Calculated properties

MnPdP (space group P4/nmm), (100) surface, 3.6 Å film / HSE12s (remark: doubtful) / electronic DOS in a window of about ±0.2 eV centered on the Fermi energy: 0.156 states/eV per atom
Ag2GeSe8SiSn2 (space group C2) / hybrid DFT (HSE06) / calculated band gap: 0.0 eV
Ni3Ag6In2 (space group C2/m) / DFT (PBEsol) / calculated band gap: 0.0 eV
AsSbSe2Y4 (space group P2/m), tungsten incorporated on the antimony sublattice (WSb), 1 in every 4 substituted / DFT (PBEsol) / substitutional energy: 6.1 eV
Ga2NiRhSr (space group I-4m2), (100) surface plane, film thickness 6.2 Å / hybrid DFT (HSE06) / calculated band gap: 0.0 eV
Be3S3SeZn (space group R3m), phosphorus incorporated on the selenium sublattice (PSe), 1 in every 4 substituted / DFT (r2SCAN) / lattice parameter a: 3.552 Å / c: 35.61 Å / average distance from the dopant site to its 4 nearest neighbors: 2.225 Å / volume change per atom: -1.332 %
MoPt3 (space group I4/mmm), (100) surface, 7.7 Å film / hybrid DFT (HSE06) / calculated band gap: 0.0 eV
AsSe3Y4 (space group Pm-3m) / HISS / electronic DOS in a window of about ±0.4 eV centered on the Fermi energy: 0.387 states/eV per atom
IrRu2Si3 (space group P4/mmm) / TM / electronic DOS in a window of about ±0.2 eV centered on the Fermi energy: 0.487 states/eV per atom
Hf3ZrS7Te (space group P3m1), Ta substituting for Zr, 1 in 4 / DFT-LDA (remark: doubtful: it includes the strain energy of another functional's geometry) / substitutional energy: 1.6 eV
Pb2SSnTe2 (space group I4/mmm) / hybrid DFT (HSE06) (remark: doubtful: the cells may differ in a second way, such as a distortion that only some of them made, so their differences needn't come from the stated change) / calculated band gap: 0.6 eV
As4CaY2Zr (space group P2/m), lanthanum incorporated on the calcium sublattice (LaCa), 1 in every 4 substituted / DFT (r2SCAN) / electronic DOS in a window of about ±0.4 eV centered on the Fermi energy: 0.144 states/eV per atom
F6GeLiRb (space group P312), (11-20) surface plane, film thickness 5.2 Å / HISS+SOC / calculated band gap: 9.6 eV
K2SrZn2S4 (space group C2/m), (010) surface, 8.0 Å film / PET-OMat-S (machine-learned potential) / specific surface energy: 0.5 J m-2
CdO (space group R3m), indium incorporated on the cadmium sublattice (InCd) (site 2 of 3), 1 in every 21 substituted / DFT (r2SCAN) / calculated occupied-unoccupied gap: 0.000 eV
AsHgP (space group R3m), selenium incorporated on the phosphorus sublattice (SeP), 1 in every 16 substituted / PBEsol+D3(BJ) (remark: doubtful: it includes the strain energy of another functional's geometry) / substitutional energy: -1.0 eV
Au2InMg3 (space group P4/mmm), (101) surface plane, film thickness 12.5 Å / DFT (r2SCAN) / calculated band gap: 0.0 eV
Cr5MnRh6 (space group Cmmm), copper incorporated on the chromium sublattice (CuCr) (site 3 of 3), 1 in every 15 substituted / DFT (r2SCAN) (remark: not the ground state) / electronic DOS in a window of about ±0.4 eV centered on the Fermi energy: 1.041 states/eV per atom / spin polarization near E_F: 26.25 % / M_tot per cell: 42.43 μ_B / largest on-site spin moment: 3.584 μ_B
GeI4KRb (space group Cmcm) / DFT (PBEsol) (remark: doubtful: it relaxed to a cell whose proportions differ from the given one's by over 8%) / harmonic average of the effective mass of holes over crystal directions: 0.111 m0 / E_mix (ref. Rb2GeI4 and K2GeI4, both I4/mmm): 0.771 meV atom⁻¹
ordered In0.75Ga0.25Se (space group Cm) / HSE06+D3 / calculated band gap: 1.2 eV
O9Sr3Ta2Ti (space group P-3m1) / HISS / C33: 312.9 GPa / C44: 123.1 GPa / ν_H: 0.281
ordered Zn0.25Hg0.75Te (space group Pmn2_1) / Stillinger-Weber (force field) / Voigt–Reuss–Hill shear modulus: 15.60 GPa / E_Hill: 41.91 GPa / maximum phonon frequency at Γ (simulation cell): 251.1 cm^-1 / ν_H: 0.343 / longitudinal sound velocity v_l (polycrystalline): 2.938 km s⁻¹ / S-wave velocity of the polycrystalline material: 1.436 km s⁻¹
Nb4Ir5Zn (space group P4/mmm) / r²SCAN+SOC (remark: doubtful: it includes the strain energy of another functional's geometry) / E_f: -0.5 eV per atom
V3WRh8 (space group C2/m) / DFT (PBEsol) (remark: doubtful: it relaxed to a cell whose proportions differ from the given one's by over 8%) / bulk modulus K: 269 GPa